## the aqueous oxidation of the In-Sb bond of InCl2(H2O)-SbH2 (a cluster model of InSb) by H2O2, 3 further explicit waters, etchant at 1 mol/L, a second alternative to the lowest path found, multistep oxidation
PBE0-D3(BJ)/SMD//B3LYP-D4 results
remark: this method missed its lab check; rough, as a constrained structure stands in for a saddle; a closed shell was kept, though an open one is lower; the metal has fewer neighbors than in many solids, so may react far more easily than its film; the metal may hold too few waters; ωB97M-V's barriers on metals are below measured ones
Gibbs energy of activation at 25 °C taken as the largest increase from the reactants or any preceding minimum: 109.8 kJ/mol

## acid attack by aqueous H$_{3}$O⁺ on the silicon nitride model cluster SiF$_{3}$-NHSi(NH$_{2}$)$_{3}$ with hydrolysis of its Si–N bond, plus 3 explicit H2O, etchant conc. 1 M, proceeding associatively
PBE0-D3(BJ)/SMD//B3LYP-D4 results
remark: this method missed its lab check; ωB97M-V's Si-N barriers are far below those from measured etch rates
Gibbs energy of activation at 25 °C taken as the largest increase from the reactants or any preceding minimum: 25.4 kJ/mol
decadic logarithm of the Eyring–Polanyi rate per bond in s⁻¹ at 25 °C with etchant at 1 mol dm⁻³: 8.3